| Formula | Space group | System | Functional | Remark | Result |
|---|---|---|---|---|---|
| C4H12F2Ga2N2O8P2 | P-1 | CB electrons | HSE06 + spin-orbit coupling | - | thermopower at 900 K for a doping level of 1e+18 cm⁻³ -595 μV K⁻¹; thermopower at 900 K for a doping level of 1e+19 cm⁻³ -398 μV K⁻¹; thermopower at 900 K for a doping level of 1e+20 cm⁻³ -208 μV K⁻¹; thermopower at 900 K for a doping level of 1e+21 cm⁻³ -59 μV K⁻¹ |
| BiCuMo2O8 | P1 | holes | r2SCAN + spin-orbit coupling | The undoped crystal's own electrons and holes change the coefficient by 10 μV/K or more up to 10¹⁸ per cm³ at 600 K and up to 10²⁰ at 900 K, and the second set's often at heavier doping and lower temperature too. Those values, of which some even have their sign reversed, hang on the gap, and on giving electrons and holes the same relaxation time. r2SCAN usually makes a gap too narrow. HSE06 gives these bands a gap of 1.65 eV; The holes are so heavy that they may hop rather than move in bands, which the calculation assumes | thermopower at 900 K for a doping level of 1e+18 cm⁻³ -319 μV K⁻¹; thermopower at 900 K for a doping level of 1e+19 cm⁻³ 41 μV K⁻¹; thermopower at 900 K for a doping level of 1e+20 cm⁻³ 380 μV K⁻¹; thermopower at 900 K for a doping level of 1e+21 cm⁻³ 192 μV K⁻¹ |
| CuAl3P2Se2 | P-4m2 | holes | HSE06 + spin-orbit coupling | - | thermopower at 900 K for a doping level of 1e+18 cm⁻³ 762 μV K⁻¹; thermopower at 900 K for a doping level of 1e+19 cm⁻³ 564 μV K⁻¹; thermopower at 900 K for a doping level of 1e+20 cm⁻³ 367 μV K⁻¹; thermopower at 900 K for a doping level of 1e+21 cm⁻³ 174 μV K⁻¹ |
| Ca2PtO4 | Cmmm | CB electrons | r2SCAN + spin-orbit coupling | - | thermopower at 900 K for a doping level of 1e+18 cm⁻³ -808 μV K⁻¹; thermopower at 900 K for a doping level of 1e+19 cm⁻³ -610 μV K⁻¹; thermopower at 900 K for a doping level of 1e+20 cm⁻³ -412 μV K⁻¹; thermopower at 900 K for a doping level of 1e+21 cm⁻³ -218 μV K⁻¹ |
| Na3NpO4(OH)2 | Fdd2 | p-type carriers | HSE06 + spin-orbit coupling | - | thermopower at 900 K for a doping level of 1e+18 cm⁻³ 780 μV K⁻¹; thermopower at 900 K for a doping level of 1e+19 cm⁻³ 582 μV K⁻¹; thermopower at 900 K for a doping level of 1e+20 cm⁻³ 383 μV K⁻¹; thermopower at 900 K for a doping level of 1e+21 cm⁻³ 185 μV K⁻¹ |
| Ag2CdGeS4 | Pmn21 | electrons | r2SCAN + spin-orbit coupling | - | thermopower at 900 K for a doping level of 1e+18 cm⁻³ -419 μV K⁻¹; thermopower at 900 K for a doping level of 1e+19 cm⁻³ -230 μV K⁻¹; thermopower at 900 K for a doping level of 1e+20 cm⁻³ -86 μV K⁻¹ |
| ZnBe2Te3 | Cc | p-type carriers | r2SCAN + spin-orbit coupling | - | thermopower at 900 K for a doping level of 1e+18 cm⁻³ 605 μV K⁻¹; thermopower at 900 K for a doping level of 1e+19 cm⁻³ 408 μV K⁻¹; thermopower at 900 K for a doping level of 1e+20 cm⁻³ 220 μV K⁻¹; thermopower at 900 K for a doping level of 1e+21 cm⁻³ 82 μV K⁻¹ |
| Ba2SrO3 | Immm | CB electrons | HSE06 + spin-orbit coupling | - | thermopower at 900 K for a doping level of 1e+18 cm⁻³ -648 μV K⁻¹; thermopower at 900 K for a doping level of 1e+19 cm⁻³ -450 μV K⁻¹; thermopower at 900 K for a doping level of 1e+20 cm⁻³ -258 μV K⁻¹; thermopower at 900 K for a doping level of 1e+21 cm⁻³ -96 μV K⁻¹ |
| Mg4B6O13 | I-43m | CB electrons | HSE06 + spin-orbit coupling | - | thermopower at 900 K for a doping level of 1e+18 cm⁻³ -576 μV K⁻¹; thermopower at 900 K for a doping level of 1e+19 cm⁻³ -379 μV K⁻¹; thermopower at 900 K for a doping level of 1e+20 cm⁻³ -191 μV K⁻¹; thermopower at 900 K for a doping level of 1e+21 cm⁻³ -56 μV K⁻¹ |
| Bi12TiO20 | I23 | holes | r2SCAN + spin-orbit coupling | - | thermopower at 900 K for a doping level of 1e+18 cm⁻³ 775 μV K⁻¹; thermopower at 900 K for a doping level of 1e+19 cm⁻³ 577 μV K⁻¹; thermopower at 900 K for a doping level of 1e+20 cm⁻³ 380 μV K⁻¹; thermopower at 900 K for a doping level of 1e+21 cm⁻³ 190 μV K⁻¹ |
| SnTaO3 | C2 | holes | HSE06 + spin-orbit coupling | - | thermopower at 900 K for a doping level of 1e+18 cm⁻³ -79 μV K⁻¹; thermopower at 900 K for a doping level of 1e+19 cm⁻³ -56 μV K⁻¹; thermopower at 900 K for a doping level of 1e+20 cm⁻³ 97 μV K⁻¹; thermopower at 900 K for a doping level of 1e+21 cm⁻³ 74 μV K⁻¹ |
| Sc2SnTe4 | C2/m | holes | HSE06 + spin-orbit coupling | - | thermopower at 900 K for a doping level of 1e+18 cm⁻³ -46 μV K⁻¹; thermopower at 900 K for a doping level of 1e+19 cm⁻³ 59 μV K⁻¹; thermopower at 900 K for a doping level of 1e+20 cm⁻³ 159 μV K⁻¹ |
| SbSeS5 | P1 | p-type carriers | HSE06 + spin-orbit coupling | - | thermopower at 900 K for a doping level of 1e+18 cm⁻³ 761 μV K⁻¹; thermopower at 900 K for a doping level of 1e+19 cm⁻³ 562 μV K⁻¹; thermopower at 900 K for a doping level of 1e+20 cm⁻³ 364 μV K⁻¹; thermopower at 900 K for a doping level of 1e+21 cm⁻³ 165 μV K⁻¹ |
| NdTeCl | P4/nmm | holes | r2SCAN + spin-orbit coupling | The undoped crystal's own electrons and holes change the coefficient by 10 μV/K or more up to 10¹⁸ per cm³ at 600 K and up to 10¹⁹ at 900 K, and the second set's often at heavier doping and lower temperature too. Those values hang on the gap, and on giving electrons and holes the same relaxation time. r2SCAN usually makes a gap too narrow. In the DFT code and without spin-orbit coupling, HSE06 gives these bands a gap of 1.00 eV | thermopower at 900 K for a doping level of 1e+18 cm⁻³ 15 μV K⁻¹; thermopower at 900 K for a doping level of 1e+19 cm⁻³ 288 μV K⁻¹; thermopower at 900 K for a doping level of 1e+20 cm⁻³ 202 μV K⁻¹; thermopower at 900 K for a doping level of 1e+21 cm⁻³ 78 μV K⁻¹ |
| CaCl2 | P42/mnm | holes | r2SCAN + spin-orbit coupling | - | thermopower at 900 K for a doping level of 1e+18 cm⁻³ 765 μV K⁻¹; thermopower at 900 K for a doping level of 1e+19 cm⁻³ 567 μV K⁻¹; thermopower at 900 K for a doping level of 1e+20 cm⁻³ 371 μV K⁻¹; thermopower at 900 K for a doping level of 1e+21 cm⁻³ 194 μV K⁻¹ |
| MgGeSb2 | I-42d | p-type carriers | HSE06 + spin-orbit coupling | - | thermopower at 900 K for a doping level of 1e+18 cm⁻³ 492 μV K⁻¹; thermopower at 900 K for a doping level of 1e+19 cm⁻³ 370 μV K⁻¹; thermopower at 900 K for a doping level of 1e+20 cm⁻³ 198 μV K⁻¹; thermopower at 900 K for a doping level of 1e+21 cm⁻³ 77 μV K⁻¹ |
| Ti2Sn | P6_3/mmc | p-type carriers | r2SCAN + spin-orbit coupling | The undoped crystal's own electrons and holes change the coefficient by 10 μV/K or more up to 10²¹ per cm³ at 300 K, up to 10²¹ at 600 K and up to 10²¹ at 900 K, and the second set's often at heavier doping and lower temperature too. Those values hang on the overlap, and on giving electrons and holes the same relaxation time. HSE06 gives these bands no gap | thermopower at 900 K for a doping level of 1e+18 cm⁻³ 8 μV K⁻¹; thermopower at 900 K for a doping level of 1e+19 cm⁻³ 8 μV K⁻¹; thermopower at 900 K for a doping level of 1e+20 cm⁻³ 11 μV K⁻¹; thermopower at 900 K for a doping level of 1e+21 cm⁻³ 34 μV K⁻¹ |
| CuGaO2 | Pna21 | holes | r2SCAN + spin-orbit coupling | The undoped crystal's own electrons and holes change the coefficient by 10 μV/K or more up to 10²⁰ per cm³ at 600 K and up to 10²¹ at 900 K, and the second set's often at heavier doping and lower temperature too. Those values, of which some even have their sign reversed, hang on the gap, and on giving electrons and holes the same relaxation time. r2SCAN usually makes a gap too narrow. HSE06 gives these bands a gap of 1.53 eV; The holes are so heavy that they may hop rather than move in bands, which the calculation assumes | thermopower at 900 K for a doping level of 1e+18 cm⁻³ -292 μV K⁻¹; thermopower at 900 K for a doping level of 1e+19 cm⁻³ -298 μV K⁻¹; thermopower at 900 K for a doping level of 1e+20 cm⁻³ -262 μV K⁻¹; thermopower at 900 K for a doping level of 1e+21 cm⁻³ 284 μV K⁻¹ |
| Ag3PSe4 | Pmn21 | electrons | HSE06 + spin-orbit coupling | - | thermopower at 900 K for a doping level of 1e+18 cm⁻³ -442 μV K⁻¹; thermopower at 900 K for a doping level of 1e+19 cm⁻³ -252 μV K⁻¹; thermopower at 900 K for a doping level of 1e+20 cm⁻³ -122 μV K⁻¹ |
| ilmenite-type ZnGeO3 | R-3 | holes | HSE06 + spin-orbit coupling | - | thermopower at 900 K for a doping level of 1e+18 cm⁻³ 910 μV K⁻¹; thermopower at 900 K for a doping level of 1e+19 cm⁻³ 712 μV K⁻¹; thermopower at 900 K for a doping level of 1e+20 cm⁻³ 514 μV K⁻¹; thermopower at 900 K for a doping level of 1e+21 cm⁻³ 316 μV K⁻¹ |
| GaRhF6 | R-3 | electrons | r2SCAN + spin-orbit coupling | - | thermopower at 900 K for a doping level of 1e+18 cm⁻³ -834 μV K⁻¹; thermopower at 900 K for a doping level of 1e+19 cm⁻³ -635 μV K⁻¹; thermopower at 900 K for a doping level of 1e+20 cm⁻³ -437 μV K⁻¹; thermopower at 900 K for a doping level of 1e+21 cm⁻³ -240 μV K⁻¹ |
| Ba2BiNbO6 | R-3 | electrons | HSE06 + spin-orbit coupling | - | thermopower at 900 K for a doping level of 1e+18 cm⁻³ -670 μV K⁻¹; thermopower at 900 K for a doping level of 1e+19 cm⁻³ -472 μV K⁻¹; thermopower at 900 K for a doping level of 1e+20 cm⁻³ -279 μV K⁻¹; thermopower at 900 K for a doping level of 1e+21 cm⁻³ -117 μV K⁻¹ |
| TiGe2O6 | C2/c | electrons | r2SCAN + spin-orbit coupling | - | thermopower at 900 K for a doping level of 1e+18 cm⁻³ -838 μV K⁻¹; thermopower at 900 K for a doping level of 1e+19 cm⁻³ -639 μV K⁻¹; thermopower at 900 K for a doping level of 1e+20 cm⁻³ -441 μV K⁻¹; thermopower at 900 K for a doping level of 1e+21 cm⁻³ -247 μV K⁻¹ |
| Ca5Al6O14 | Cmc2_1 | CB electrons | HSE06 + spin-orbit coupling | - | thermopower at 900 K for a doping level of 1e+18 cm⁻³ -531 μV K⁻¹; thermopower at 900 K for a doping level of 1e+19 cm⁻³ -335 μV K⁻¹; thermopower at 900 K for a doping level of 1e+20 cm⁻³ -154 μV K⁻¹ |